According to r²SCAN, Cu2MnSiS4 (I-42m) has a K_0 of 83 GPa. At the r²SCAN level, a neutral Ag vacancy (5-fold site) in BaAg3In4 (P4/mmm) (32-atom cell, from the pure elements) shows an energy of formation of 0.62 eV. According to PBEsol, Li2CaAg2P2 (R-3m) (remark: without LO-TO splitting) has a highest optical phonon frequency at Γ of 390 1/cm. At the r²SCAN level, silicon incorporated on the antimony sublattice in Pt5SnSb (P4/mmm) (1 out of 4) shows a density of electronic states g(E) within roughly 0.4 eV on either side of the Fermi level of 0.319 states/eV per atom.